Σ5 (210)[001] symmetric tilt grain boundary of Cu3Au-type Al₃Sc with substitutional Ta on Al sites (areal solute density 0.89 atoms/nm²) was studied in r2SCAN, where its closest Ta-Al approach equals 2.71 Å, its closest Ta-Sc approach equals 2.96 Å and its extra boundary-normal displacement of the grains compared with the clean boundary (positive = expansion) equals 0.01 Å.